Calculated properties

cubic Mg-Pt compound MgPt in P213, -1.5% biaxial strain in the (001) plane, other dimensions held | DFT-PBE | density of states within about 0.2 eV of the Fermi energy 0.402 states/eV per atom | energy difference ΔE with respect to the unstrained lattice 6.100 meV per atom | mean in-plane stress σ∥ (positive = tensile) -4.105 GPa
hexagonal Ag9InSb2 (silver indium antimonide) in P-6m2 | optB88-vdW | density of states within about 0.4 eV of the Fermi energy 0.324 states/eV per atom